{"compound": "the reaction SiH2I2* → SiH2I* + I* on Ru/Si-terminated CsCl-type RuSi(110) precovered with 12.3 O per nm²", "system": "0.97 nm² cell", "method": "harmonic transition-state theory on optB88-vdW//rev-vdW-DF2", "remark": "the same calculation in rev-vdW-DF2 missed its lab check on clean surfaces' barriers; the layer has a lower arrangement that the search missed; the surface itself rearranges; counts from the reactant's rearranged layer; the search may have missed a lower arrangement of the layer; may include a further rebuilding of the surface", "log₁₀ of the reaction probability per gas-surface collision at 300 °C, without blocking by the layer": -10.8}
{"compound": "bare (110) surface of RuAl", "system": "ordered monolayer of the phosphonic acid C6H7O3P (R-PO(OH)2 → RPO3* + H2, R = phenyl), 3.99 molecules per nm², 2 per cell", "method": "r²SCAN+rVV10 on rev-vdW-DF2 geometries", "remark": "this kind of calculation missed its lab check; r2SCAN+rVV10's magnetism here may be an artefact; such changes were mostly too negative", "WF shift vs. uncoated substrate [eV]": -1.39}
{"compound": "V_O + Cl near the interface of a-La₂O₃ on a-SiO₂", "system": "0.5 Å into the amorphous La2O3 from interface 1", "method": "HISS", "remark": "one site in one model; not checked against measurements", "energy required to remove the Cl atom to a free neutral atom at fixed defect charge +1 [eV]": 4.02, "detachment energy of chlorine as a free atom when the Fermi level lies at midgap of amorphous La₂O₃ [eV]": 3.98}
{"compound": "Si-Si bond cleavage in Si(OH)₃-SiH₂F (a cluster model of silicon) by HF₂⁻ in aqueous solution", "system": "3 further explicit waters, etchant at 1 mol/L, associative path", "method": "LC-ωPBE-D3(BJ)/SMD//B3LYP-D4", "remark": "this method missed its lab check", "largest free energy barrier at 25 °C measured from the reactants or any preceding minimum [kJ mol⁻¹]": 80.0, "log₁₀(k_TST/s⁻¹) per bond (25 °C, [etchant] = 1 M)": -1.2}
{"compound": "gaseous WF2(NH2)", "system": "name: amidodifluorotungsten", "method": "G0W0@ωB97X-D3(BJ)//ωB97X-D3(BJ)", "remark": "not checked against measurements; a ground state's spin is unsure", "vertical ionization energy from occupied level 13 (counted from the HOMO, degenerate levels as one) [eV]": 36.0, "vertical ionization energy from occupied level 14 (counted from the HOMO, degenerate levels as one) [eV]": 36.7}
{"compound": "Si(001)-(2×1):H", "system": "reaction CH3(g) + H* → CH4(g) (abstraction by a radical) at a surface Si atom, 2.36 nm² cell", "method": "r²SCAN+rVV10", "remark": "its k-points omit Γ, so the gap may be too wide", "computed energy gap of the unreacted thin slab including surface states [eV]": 1.98, "computed thin-slab band gap with surface states for the activated complex [eV]": 1.79, "computed thin-slab band gap including surface states after the reaction and removal of any gaseous product [eV]": 1.23}
{"compound": "first intermediate in the aqueous cleavage of the Si-O bond of SiF3-OSn(OH)3 (a cluster model of a silicate of Sn) by water", "system": "3 further explicit waters, in pure water, associative path; at this point: adduct", "method": "B3LYP-D4/C-PCM", "length of the Si–O bond to the leaving group [Å]": 1.603}
{"compound": "Hf₀.₅Zr₀.₅O₂ (Pca2₁) doped with Ti at 12.5% of the cation sublattice", "system": "(001) film at -2% biaxial strain, one quasi-random Hf14Zr14Ti4O64 cell, uniform polarization reversal through the tetragonal structure", "method": "DFT (LDA)", "remark": "not checked against measurements", "barrier height for polarization switching [meV per formula unit]": 66.5, "energy difference between the reversed and initial states at fixed dopant positions [meV per formula unit]": 2.4, "ferroelectric polarization P_s along c, half of the total reversal 2P_s [μC cm⁻²]": 65.0}
{"compound": "capacitor at V = 0 (film: wurtzite ZnO (0001), both electrodes: TaC (111) with C termination)", "system": "8 cation planes thick, rock-salt TaC strained to fit the film, abrupt single-domain model, planes counted from the interface that the polarization points away from", "method": "r²SCAN+rVV10", "remark": "not checked against measurements", "mean Bader charge per cation in cation plane 1 [e]": 1.29, "mean Bader charge per cation in cation plane 2 [e]": 1.25, "mean Bader charge per cation in cation plane 3 [e]": 1.26, "mean Bader charge per cation in cation plane 4 [e]": 1.26, "mean Bader charge per cation in cation plane 5 [e]": 1.26, "mean Bader charge per cation in cation plane 6 [e]": 1.26}
{"compound": "BN(1L)/Ga₂Se₃(1L) stack (polar Ga₂Se₃, α-In₂Se₃ prototype)", "system": "√7×√7 on √3×√3 cells, rotated by 11°, the polar layer strained to fit, the polar layer's dipole away from BN, which lies on its sixfold side", "method": "optB86b-vdW", "remark": "not checked against measurements; sensitive to the choice of valence shells", "interlayer binding energy [meV/Å²]": 18.44, "vdW gap d_vdW (atomic plane to atomic plane) [Å]": 3.430}
{"compound": "HfZrO4", "space_group": "Pc", "system": "N on O's site next to Si on Hf's site, polar orthorhombic phase, Hf and Zr in alternate (001) planes, charge 0, spin 1/2, on the O site with 2 Hf and 1 Zr at a mean 2.11 Å, about C1 symmetry, nucleus: O with 2 Zr at 2.01 to 2.15 Å and 1 Hf at 2.17 Å, 2.91 Å from the atom with the most spin", "method": "r²SCAN on HSE06 geometries", "remark": "this charge is never the stable one; the sign means little, as η is near 1", "eQV_zz/h at the ¹⁷O nucleus [MHz]": 1.57}
{"compound": "Ge(001)-(2×1):H", "system": "reaction CH3(g) + H* → CH4(g) (abstraction by a radical) at a surface Sn atom next to Ge, 2.56 nm² cell", "method": "HSE06-D3(BJ)//r²SCAN+rVV10 with a ωB97M-V cluster correction", "remark": "r2SCAN+rVV10 missed its lab check on barriers; no saddle was found; the barrier from the intact adsorbed state is unknown", "overall barrier height, largest energy difference between any state and a later, higher one, counting desorption [eV]": 0.16}